Simulation summary

GGA-PBEsol gives W3NbAl2N2 [P3m1] (remark: doubtful: two programs disagree under PBEsol) an extinction coefficient at 589 nm of 2.565.
r2SCAN meta-GGA gives AlSn$_{2}$TaO$_{6}$ [No. 225] (on the lattice of ScSn2TaO6) (remark: doubtful) an extinction coefficient at 589 nm of 0.000.